Computed values

compound & space group & system & functional & remark & result \\
\hline
monoclinic HfO2 & P21/c & vanadium (V, which isn't a vacancy) on Hf's site, net spin 1 μB at charge +2 and 0 μB at charge +1 & HSE06 & the same atoms are lower as another defect; the host also self-traps holes; from an extrapolated curve; such barriers missed their lab check, and real ones can be far lower & Marcus barrier for valence-band hole capture by the +1 charge state 0.15 eV \\
diamond cubic silicon & Fd-3m, #227 & S-Ni pair (S$_{Si}$–Ni$_{i}$), net spin 0 μB at charge +2 and 1 μB at charge +1 & HSE06 & other motions may carry the capture; such barriers missed their lab check, and real ones can be far lower & Marcus barrier for conduction-band electron capture by the +2 charge state 0.74 eV \\